According to BEEF-vdW on rev-vdW-DF2 geometries, an ordered monolayer of the carboxylic acid C13H23F3O2 (R-COOH → RCOO* + H*, R = 12,12,12-trifluorododecyl, H* on a surface anion) on bare rutile TiO2(110) (3.49 molecules per nm², 2 per cell) (remark: not checked against measurements; sensitive to the slab's thickness) has an average reaction energy per adsorbate (uncoated surface and gas as reference, negative = favourable) of -2.02 eV.
At the r2SCAN level, Re in P63/mmc (in tension along [10-10], other stresses relaxed) (remark: in r2SCAN the structure is unstable, or nearly so, even before it's strained) shows a shortest Re–Re bond length at peak stress among bonds present in the unstrained crystal of 2.66 angstrom and a length of the longest original Re–Re bond at the stress maximum of 3.27 angstrom.
According to HSE06, Sr on Hf's site next to Ta on Hf's site in HfZrO4 in Pc (polar orthorhombic phase, Hf and Zr in alternate (001) planes, charge 0, spin 1/2, about C1 symmetry, nucleus: Zr with 7 O at 2.01 to 2.33 Å, 2.1 Å from the atom with the most spin) (remark: this charge is never the stable one; the isotropic part is numerically unsure by about 3 MHz; the isotropic part lacks core polarization) has a ⁹¹Zr isotropic hyperfine coupling constant of 15.1 MHz.
According to LC-ωPBE-D3(BJ)/SMD//B3LYP-D4, the aqueous Si(OH)₂F-OSiH₃ + HF₂⁻ reaction (Si–O cleavage, SiO₂ cluster model) (with 6 extra explicit water molecules and 1 M etchant, via an associative route) (remark: this method missed its lab check; in ωB97M-V/SMD it lies below a neighboring minimum, so is no barrier from that side) has a ΔG(separated reactants → TS2) at 25 °C (H transfer) of 29.6 kJ/mol.
According to PBEsol ΔSCF on HSE06 geometries, an O atom (bonded to 2 Si at 1.62 to 1.68 Å with an angle of 116°; 3.0 Å from the defect's centre; 0.4 Å into the amorphous SiO2 from the interface) at a Ge dangling bond (backed by two Si and one Ge) (charge 0; spin moment 1 μB; 1.4 Å into the Si0.75Ge0.25 from the interface) in a stack of SiO₂/relaxed Si₀.₇₅Ge₀.₂₅(001) (remark: atoms' shifts narrowly missed their lab check; one small model of the interface; the alloy is an ordered stand-in) has an initial-state term of ΔE_B(O 1s) relative to the same atom in the defect-free model of 0.01 eV and a screening part of the defect-induced O 1s core-level shift (same atom, with vs. without the defect) of -0.04 eV.
At the LAK on r2SCAN geometries level, an In atom (bonded to 6 O; 3.76 Å from the defect) at an O vacancy (charge 0; the missing O was bonded to 2 In and 1 Ga; nearest metals In at 1.6 Å, Ga at 1.6 Å, In at 2.3 Å, In at 3.2 Å and Ga at 3.5 Å) in amorphous oxide of In and Ga in the atomic ratio 3:1 (remark: such values missed their lab check, which had only other elements; a learned potential made the glass) shows a quadrupole coupling constant C_Q of ¹¹⁵In of -138 MHz.
According to RPBE//rev-vdW-DF2, IrCl(CO)₃(a) → Ir(CO)₃(a) + Cl(a) on the Ir(111) surface with a preadsorbed boron density of 21.3 atoms/nm² (A = 1.03 nm²) (remark: the surface itself rearranges; an adsorbed state may be short-lived; the layer rearranges into a higher form than its reference, and a lower one may exist; the search may have missed a lower arrangement of the layer; no saddle, as the path falls straight to the products; the top lies below the separated reactants or products) has a forward barrier on the proposed reaction coordinate, measured from the adsorbed reactant of -0.13 eV.
According to r2SCAN+rVV10 with HSE06 band edges, a vanadium substitutional on Hf in 1T-hafnium(IV) sulfide (remark: a lower state may be missing; this method missed its lab check) has a lowest stable defect charge state of -2 e.
According to HISS, Alᵢ in alpha-aluminum(III) oxide in R3̄c (μ_tot(q = +1) = 0 μB, μ_tot(q = 0) = 1 μB, q = +1 in a metastable atomic configuration) (remark: a lower electronic state was found; from an extrapolated curve; such values missed their lab check) has an E_rel (q = 0, from the q = +1 geometry) of 2.66 eV and a Huang–Rhys factor in charge state 0, starting from the geometry of charge state +1 of 46.
At the HSE06-D3(BJ)//r2SCAN+rVV10 level, the reaction Hf* + 4 F* + 2 SiH4(g) → HfH2F2(g) + 2 SiH3F(g) at the added Hf atom (originally bonded to 6 F) on HfF4(100) with one added HfF4 unit (1.52 nm² cell) (remark: r2SCAN+rVV10 missed its lab check on which materials etch) shows an overall reaction energy, normalised to the number of atoms removed of 3.80 eV.
According to r2SCAN ΔSCF on r2SCAN+rVV10 geometries, a surface F atom (bonded to Hf; 0.5 Å below the adsorbate-free surface's top heavy atom) beside intact adsorbed trisilylamine on fluorinated monoclinic HfO₂(1̄11) surface (18.3 F/nm²) (surface coverage 0.76 nm⁻²) (remark: its lab check passed, but had no case like this; the surface is metastable, as it has a lower form; a bond of the surface opens) has a F 1s binding energy (referenced to the vacuum level of the adsorbate-free surface, calibrated to one measured line) of 691.13 eV.
According to PBEsol, Nb4 cluster adsorbed on clean TiC(100) (minimum-energy configuration found, non-reacted with the surface) (remark: the same calculation in r2SCAN+rVV10 missed its lab check; rests on an intact structure that is metastable against reacting with the surface) has an energy cost of splitting off one atom as an isolated adatom of 1.78 eV.
At the r2SCAN level, a Si dangling bond (backed by two Si and one O) with B in place of the Si near the interface of Al2O3 on Si(001) (0.6 Å into the Si from interface 1, the upper (001) face of Si against Al2O3) (remark: one site in one model; shallow levels aren't counted) shows a single stable charge state over the full range of E_F in the Si gap of 0.00 e.
At the r2SCAN with a full core hole level, an O atom (neighbours Ga at 1.89 Å (which has 5 O), Ga at 2.07 Å (5 O), In at 2.09 Å (5 O), In at 2.22 Å (6 O); 3.97 Å from the defect) at an O vacancy (charge +2; the missing O was bonded to 2 In and 1 Ga; nearest metals Ga at 2.1 Å, In at 2.4 Å, In at 2.7 Å, Ga at 3.0 Å and Ga at 3.4 Å) in amorphous oxide of In and Ga in the atomic ratio 1:2 (1 eV broadening, energies calibrated against the measured ZnO peak) (remark: such values missed their lab check; a learned potential made the glass) shows an E_onset (O K-edge, σ = 0.25 Mb) of 531.96 eV, an O K-edge XAS centroid (528–548 eV) of 539.17 eV, a X-ray absorption peak energy E_p (O K edge, 1st of 3 peaks) of 534.6 eV, an O K-edge XAS peak position (peak 2 of 3) of 539.7 eV and a photon energy at the 3rd of 3 O K-edge absorption maxima of 546.8 eV.
According to r2SCAN+rVV10, wurtzite-structure AlN containing 16.7 at.% magnesium and 16.7 at.% zirconium relative to total cations ((0001) film, -2% biaxial strain, one Al₃₂Mg₈Zr₈N₄₈ SQS, lowest-barrier unconstrained switching path found, 48 f.u.) (remark: not checked against measurements) has a polarisation switching barrier of 70.9 meV per formula unit.
According to r2SCAN+rVV10, the ligand transfer F* + AlCl(CH3)2 → Cl* + AlF(CH3)2, which hands Cl to a top Zr atom (originally bonded to 5 F and 3 O; already with 1 Cl in place of as many F) on fluorinated m-ZrO₂(1̄11) with 18.0 F/nm² (cell area 1.33 nm²) (remark: the ligand ends on another atom; the starting surface has a lower form; the surface is metastable, as it has a lower form) has a Cl···Zr distance in the product between the atoms meant to bond of 4.25 angstrom.
At the r2SCAN level, an O atom (bonded to 1 In and 2 Ga; 3.12 Å from the defect) at an O vacancy (charge 0; the missing O was bonded to 2 In and 2 Ga; nearest metals In at 2.0 Å, Ga at 2.0 Å, Ga at 2.4 Å, In at 2.9 Å and In at 3.4 Å) in amorphous oxide of In and Ga in the atomic ratio 1:1 (remark: such values missed their lab check; a learned potential made the glass) shows a C_Q(¹⁷O) of 5.97 MHz and an EFG asymmetry parameter η of 0.74.
At the rev-vdW-DF2//r2SCAN+rVV10 level, the reaction BH3 → BH2* + H* (dissociative adsorption) on clean Cu(111) (surface supercell of 0.88 nm²) (remark: not checked against measurements) shows a ΔE_ads before reaction (negative if bound) of -1.35 eV, an energy of the product relative to the separated reactants of -0.88 eV and a best-site reaction energy, separated reactants to product (best of the sites found) of -0.95 eV.
According to CCSD(T)//ωB97X-D3(BJ), the gas-phase dissociative electron attachment e⁻ + MoCpMe(CO) → MoMe(CO) + Cp⁻ (remark: not checked against measurements; some of this molecule's thresholds have a large triples correction; a ground state's spin is unsure) has a 0 K thermochemical threshold energy of 2.26 eV.
According to LAK on r2SCAN geometries, heavily doped AlSb (F-43m) with 3.12% substitution of Al by Cd ([Cd] = 5.4×10²⁰ cm⁻³) (periodically arranged neutral impurities, cell dimensions from r2SCAN+rVV10 for the undoped crystal, no spin-orbit interaction) (remark: not checked against measurements) has an impurity potential seen by holes 0.21 eV from E_V at a crystal momentum transfer of 0.51 Å⁻¹ (rms matrix element × V_cell) of 110 eV Å³.
According to r2SCAN+rVV10, an uncharged 180° domain wall in an SnS-type monolayer of PbSnS2 (Sn and S above, Pb and S below) (started on a row with an upper metal, two walls per 10 cells) (remark: not checked against measurements; the wall may be at a saddle, and functionals differ widely) has a domain wall energy (negative if stripe domains are favored) of 20.53 meV/Å, a DW width, steepest-gradient estimate between rows of 8.1 angstrom and a peak polar displacement between the walls normalised to that of the uniformly polarised layer of 0.99.
According to RPBE//r2SCAN+rVV10, the reaction N-Si(NCO)3* + NH3 → N-Si(NCO)2(NH2)* + HNCO (co-reactant's ligand exchange; following N-H* + Si(NCO)4 → N-Si(NCO)3* + HNCO; the grafted Si is bonded to one NH of the surface) on (0001)-oriented beta-Si₃N₄ with surface concentrations of 6.0 NH₂/nm2 and 6.0 NH/nm2 (simulation cell of area 1.50 nm²) (remark: r2SCAN+rVV10 missed its lab check on barriers; a higher saddle may lie on the way) has an activation energy from the adsorbed state of 0.61 eV and a transition-state energy relative to the separated reactants of 0.83 eV.
According to rev-vdW-DF2, the reaction Mo(N(CH3)2)4* → Mo(N(CH3)2)3* + N(CH3)2* on Si-terminated tetragonal MoSi2(112) precovered with 3.6 N(CH3)2 per nm² (1.65 nm² cell) (remark: this method missed its lab check on clean surfaces' barriers) has an E_TS − E_IS, with the adsorbed reactant as initial state of 1.50 eV and a transition-state level on the energy profile, with the gas-phase reactant as zero of 0.77 eV.
According to optB86b-vdW on r2SCAN geometries, Mn diffusion via vacancies in Ni₂Al₃ in P3̄m1 (substituting for Ni, as a complex with a vacant Ni site) (remark: the same calculation in r2SCAN missed its lab check; the whole cell distorts, so it may depend on the cell's size) has an activation energy for diffusion with a frozen-in vacancy concentration of 2.22 eV.
According to r2SCAN+rVV10, tetragonal (P4mm) PbZr₀.₅Ti₀.₅O₃(001) sandwiched between short-circuited Rh(001) electrodes (16 cation planes thick, ending in (Zr,Ti)O2 below and PbO above, ordered alloy, fcc Rh strained to fit the film, single domain, polarized away from the top interface, at the interface that the polarization points toward) (remark: not checked against measurements; the electrode is strained by up to 6.0%; an interface reacted) has a density of atomic contacts across the interface between film-side Ti and electrode-side Rh of 12.6 per nm², a smallest interatomic separation between film-side Ti and electrode-side Rh of 2.70 angstrom and an average length of interfacial contacts between Ti atoms of the film and Rh atoms of the electrode of 2.88 angstrom.
According to LAK on r2SCAN geometries, an O atom (bonded to 1 In and 2 Ga; to 2 In and 2 Ga without the defect; 3.28 Å from the defect) at an O vacancy holding one H (charge +1; as H on metal; the missing O was bonded to 1 In, 1 Ga and 2 Zn; nearest metals Zn at 1.9 Å, Zn at 2.0 Å, Ga at 2.1 Å, In at 2.4 Å and In at 3.3 Å) in amorphous In-Ga-Zn oxide (In:Ga:Zn = 2:3:1) (remark: such values missed their lab check; a learned potential made the glass) has a C_Q(¹⁷O) of -2.73 MHz.
At the rev-vdW-DF2 level, the band of the bend of OH bonded to two Zn (the higher in wavenumber of 2 such; one mode per cell) at the reacting site after the step O-H* + Si(OEt)4 → O-Si(OEt)3* + EtOH on OH-terminated amorphous InGaZnO₄ (6.9 OH nm⁻²) (simulation cell of 1.2 nm²) (remark: such values missed their lab check in r2SCAN+rVV10; one small patch, and a learned potential made the glass; the product may have lower forms) shows a harmonic normal-mode frequency of 915 cm⁻¹.
At the level of a mean-field microkinetic model on r2SCAN+rVV10//rev-vdW-DF2 (worse than guessing on published processes), thermal atomic layer deposition of HfSi on Si-terminated HfSi(210) (cell setting b < c < a) using HfBr₄ followed by SiCl₄ and then H₂ (doses: 10 Pa for 2 s then 100 Pa for 10 s then 100 Pa for 10 s, with 5 s purges) (remark: this model missed its lab check; some by-products' volatility is assumed; no growth of HfSi; that may be false, as this functional puts deposition too far uphill) shows a net growth per cycle (GPC) of Hf at 100 °C of 0.00 atoms/nm², a net growth per cycle (GPC) of Si at 100 °C of 0.00 atoms/nm², a net growth per cycle (GPC) of Hf at 200 °C of 0.00 atoms/nm², a net growth per cycle (GPC) of Si at 200 °C of 0.00 atoms/nm², a net growth per cycle (GPC) of Hf at 300 °C of 0.00 atoms/nm² and a net growth per cycle (GPC) of Si at 300 °C of 0.00 atoms/nm².
At the r2SCAN level, an extra Co atom in organosilicate glass (SiCOH) with one methyl group to three Si (charge 0, mean over cells' lowest sites) (remark: the glass is a bond-switching model) shows a Bader effective charge of Co, positive for electron loss of 0.84 e and a net spin moment of 3 Bohr magnetons.
According to binary-encounter-Bethe (BEB) theory on G0W0 levels//ωB97X-D3(BJ), gaseous WOCl4(PMe3) (name: tetrachlorooxo(trimethylphosphine)tungsten) (remark: not checked against measurements) has an electron-impact ionization rate constant (Maxwellian EEDF, T_e = 2 eV) of 7.5e-16 m³/s, an electron-impact ionization rate constant (Maxwellian EEDF, T_e = 3 eV) of 6.6e-15 m³/s, an electron-impact ionization rate constant (Maxwellian EEDF, T_e = 5 eV) of 4.5e-14 m³/s and an electron-impact ionization rate constant (Maxwellian EEDF, T_e = 10 eV) of 2.4e-13 m³/s.
At the rev-vdW-DF2 level, the reaction MoH2(EtCp)2* → MoH2(cyclo[C(CHCH3)CHCHCHCH])(EtCp)* + H* on Mo(110) precovered with 1.7 (EtCp) per nm² (1.75 nm² cell) (remark: this method missed its lab check on clean surfaces' barriers; an adsorbate's ring lies on the surface, and has nearly left its metal) shows an E_TS − E_IS, with the adsorbed reactant as initial state of 0.78 eV.
At the HSE06 on r2SCAN geometries level, a metal with a share of the trapped electrons at an O vacancy (charge 0) in amorphous In-Zn oxide (In:Zn = 1:2) (remark: such values missed their lab check, which had only other elements; a learned potential made the glass; some sites may ionize in a larger cell; some sites aren't minima in HSE06; some sites include a lasting rearrangement of the glass) shows an average magnitude of C_Q = e²qQ/h for ¹¹⁵In over 21 sites where the species is In of 250 MHz, a magnitude of the ¹¹⁵In NQCC C_Q, lowest of 21 In-occupied sites of 56 MHz, a ¹¹⁵In C_Q magnitude (max. of 21 In sites) of 485 MHz, a 1σ variation over 21 In sites in the unsigned ¹¹⁵In NMR quadrupolar coupling C_Q of 109 MHz, a ¹¹⁵In NMR quadrupolar coupling magnitude abs(C_Q), averaged over the 6 sites with 3 In–O bonds each of 319 MHz and a ¹¹⁵In NMR quadrupolar coupling magnitude abs(C_Q), averaged over the 10 sites with 4 In–O bonds each of 255 MHz.